compound & symmetry & system & method & remark & result \\
\hline
indium monosulfide & P-6m2 & conduction electrons & HSE06+SOC & - & S (900 K, doping 1e+18 cm⁻³) -430 μV K⁻¹; S (900 K, doping 1e+19 cm⁻³) -240 μV K⁻¹; S (900 K, doping 1e+20 cm⁻³) -108 μV K⁻¹ \\
K3AuO & Pm-3m & electrons & HSE06+SOC & - & S (900 K, doping 1e+18 cm⁻³) -628 μV K⁻¹; S (900 K, doping 1e+19 cm⁻³) -433 μV K⁻¹; S (900 K, doping 1e+20 cm⁻³) -241 μV K⁻¹; S (900 K, doping 1e+21 cm⁻³) -89 μV K⁻¹ \\
Ag1 Au1 Se3 Te1 & P2_1/m & conduction electrons & r2SCAN+SOC & The undoped crystal's own electrons and holes change the coefficient by 10 μV/K or more up to 10¹⁹ per cm³ at 300 K, up to 10²⁰ at 600 K and up to 10²⁰ at 900 K, and the second set's often at heavier doping and lower temperature too. Those values, of which some even have their sign reversed, hang on the overlap, and on giving electrons and holes the same relaxation time. r2SCAN can close a real gap. HSE06 gives these bands a gap of 0.28 eV & S (900 K, doping 1e+18 cm⁻³) 3 μV K⁻¹; S (900 K, doping 1e+19 cm⁻³) -9 μV K⁻¹; S (900 K, doping 1e+20 cm⁻³) -104 μV K⁻¹; S (900 K, doping 1e+21 cm⁻³) -97 μV K⁻¹ \\
Li2 Mg1 Si1 & P-43m & hole transport & HSE06+SOC & - & S (900 K, doping 1e+18 cm⁻³) 124 μV K⁻¹; S (900 K, doping 1e+19 cm⁻³) 262 μV K⁻¹; S (900 K, doping 1e+20 cm⁻³) 298 μV K⁻¹; S (900 K, doping 1e+21 cm⁻³) 121 μV K⁻¹ \\
ScRhF6 & R-3 & electrons & r2SCAN+SOC & - & S (900 K, doping 1e+18 cm⁻³) -836 μV K⁻¹; S (900 K, doping 1e+19 cm⁻³) -638 μV K⁻¹; S (900 K, doping 1e+20 cm⁻³) -439 μV K⁻¹; S (900 K, doping 1e+21 cm⁻³) -240 μV K⁻¹ \\
B2 Nb1 O6 Rb1 & Pmn2_1 & hole transport & HSE06+SOC & - & S (900 K, doping 1e+18 cm⁻³) 792 μV K⁻¹; S (900 K, doping 1e+19 cm⁻³) 594 μV K⁻¹; S (900 K, doping 1e+20 cm⁻³) 395 μV K⁻¹; S (900 K, doping 1e+21 cm⁻³) 195 μV K⁻¹ \\
monazite-type calcium selenate & - & conduction electrons & HSE06+SOC & - & S (900 K, doping 1e+18 cm⁻³) -555 μV K⁻¹; S (900 K, doping 1e+19 cm⁻³) -358 μV K⁻¹; S (900 K, doping 1e+20 cm⁻³) -174 μV K⁻¹ \\
ordered PbZr0.5Ti0.5O3 & Cm & conduction electrons & r2SCAN+SOC & - & S (900 K, doping 1e+18 cm⁻³) -738 μV K⁻¹; S (900 K, doping 1e+19 cm⁻³) -540 μV K⁻¹; S (900 K, doping 1e+20 cm⁻³) -346 μV K⁻¹; S (900 K, doping 1e+21 cm⁻³) -174 μV K⁻¹ \\
KLi2As & Pmmn & electrons & r2SCAN+SOC & - & S (900 K, doping 1e+18 cm⁻³) -481 μV K⁻¹; S (900 K, doping 1e+19 cm⁻³) -287 μV K⁻¹; S (900 K, doping 1e+20 cm⁻³) -122 μV K⁻¹ \\
ScAs3S6 & P21/m & holes & HSE06+SOC & - & S (900 K, doping 1e+18 cm⁻³) 634 μV K⁻¹; S (900 K, doping 1e+19 cm⁻³) 455 μV K⁻¹; S (900 K, doping 1e+20 cm⁻³) 256 μV K⁻¹; S (900 K, doping 1e+21 cm⁻³) 56 μV K⁻¹ \\
Al2 Ba1 Te4 & Cccm & conduction electrons & HSE06+SOC & - & S (900 K, doping 1e+18 cm⁻³) -492 μV K⁻¹; S (900 K, doping 1e+19 cm⁻³) -297 μV K⁻¹; S (900 K, doping 1e+20 cm⁻³) -127 μV K⁻¹ \\
N3 Sr1 W1 & P1 & conduction electrons & HSE06+SOC & - & S (900 K, doping 1e+18 cm⁻³) -714 μV K⁻¹; S (900 K, doping 1e+19 cm⁻³) -516 μV K⁻¹; S (900 K, doping 1e+20 cm⁻³) -319 μV K⁻¹; S (900 K, doping 1e+21 cm⁻³) -126 μV K⁻¹ \\